Computed values

tetragonal Ru2GeSi in P4/mmm, #123 was studied in PBE, where its average DOS within approximately ±0.2 eV of the Fermi level equals 0.171 states/eV per atom and its mean magnitude of the group velocity on the Fermi surface equals 8.108 10⁵ m/s.
Within PW91, PtPdNi2Si4 in Pm (+2% biaxial strain in the (100) plane) is found to have an average DOS within approximately ±0.2 eV of the Fermi level of 0.299 states/eV per atom.
Within RPBE, rhombohedral tin lead germanide SnPbGe2 in R3m, #160 (+1% [0001] uniaxial strain) is found to have an average DOS within approximately ±0.2 eV of the Fermi level of 0.148 states/eV per atom, an E_strained − E_unstrained of 0.671 meV per atom and a uniaxial stress (+ tensile, − compressive) of 0.620 GPa.
Within TPSS, orthorhombic zirconium hafnium carbide ZrHfC2 in Pmmn, #59 is found to have an average DOS within approximately ±0.2 eV of the Fermi level of 0.144 states/eV per atom.
rhombohedral Ti3Nb2CN4 in R3m, #160 was studied in PBE, where its average DOS within approximately ±0.2 eV of the Fermi level equals 0.366 states/eV per atom.
Within r2SCAN, B2 CoAl in Pm-3m, #221 is found to have an average DOS within approximately ±0.2 eV of the Fermi level of 0.379 states/eV per atom and a mean magnitude of the group velocity on the Fermi surface of 3.153 10⁵ m/s.
Within PBEsol, hexagonal scandium iron antimonide Sc6FeSb2 in P-62m, #189 is found to have an average DOS within approximately ±0.2 eV of the Fermi level of 0.967 states/eV per atom.
Experimentally, Au (Fm-3m) has a shear modulus of 27.6 GPa (polycrystal, wire, torsional vibration), a Young's modulus of 77 GPa (298 K, commercially pure), a C11 of 186 GPa (fcc) and a C12 of 164.5 GPa (single crystal). face-centered cubic Au was studied in r2SCAN, where its average DOS within approximately ±0.2 eV of the Fermi level equals 0.271 states/eV per atom, its mean magnitude of the group velocity on the Fermi surface equals 14.23 10⁵ m/s, its Hill shear modulus equals 18.46 GPa, its Young's modulus (Voigt–Reuss–Hill average) equals 53.25 GPa, its elastic constant C11 equals 169.4 GPa and its elastic constant C12 equals 147.5 GPa.
Within LDA (VWN), orthorhombic niobium tungsten oxide NbWO4 in Cmmm, #65 (under 6 GPa pressure) is found to have an average DOS within approximately ±0.2 eV of the Fermi level of 0.472 states/eV per atom.
Within PBE, rhombohedral In5PAs2Sb2 in R3m, #160 (biaxially strained by +3% in the (0001) plane, cell otherwise fixed) (remark: doubtful) is found to have an average DOS within approximately ±0.2 eV of the Fermi level of 0.055 states/eV per atom.
Within PBE, Hg in P6/mmm (remark: doubtful) is found to have an average DOS within approximately ±0.2 eV of the Fermi level of 0.147 states/eV per atom.
Within PBE, tetragonal BaCr2Sb2S in P4/mmm, #123 is found to have an average DOS within approximately ±0.2 eV of the Fermi level of 0.379 states/eV per atom, a degree of spin polarisation around EF of 49.79 % and a maximum site-projected spin moment of 3.305 μB.
tetragonal mercury lead fluoride HgPbF6 in P4/mmm, #123 was studied in PBE+D3(BJ), where its average DOS within approximately ±0.2 eV of the Fermi level equals 0.131 states/eV per atom.
rhombohedral TiOF in R-3m, #166 (+1% biaxial strain parallel to (0001)) was studied in PBEsol, where its average DOS within approximately ±0.2 eV of the Fermi level equals 0.724 states/eV per atom, its degree of spin polarisation around EF equals 93.67 %, its maximum site-projected spin moment equals 0.903 μB, its E_strained − E_unstrained equals 1.281 meV per atom and its mean in-plane stress σ∥ (positive = tensile) equals 2.303 GPa.
Within r²SCAN+D4, tetragonal thallium iodide TlI3 in I4/mmm, #139 (remark: doubtful) is found to have an average DOS within approximately ±0.2 eV of the Fermi level of 0.576 states/eV per atom and a mean magnitude of the group velocity on the Fermi surface of 7.251 10⁵ m/s.
tetragonal lanthanum ruthenium aluminum oxide La2RuAlO6 in P4/mmm, #123 (under 3 GPa pressure) was studied in PBEsol, where its average DOS within approximately ±0.2 eV of the Fermi level equals 0.348 states/eV per atom and its degree of spin polarisation around EF equals -4.11 %.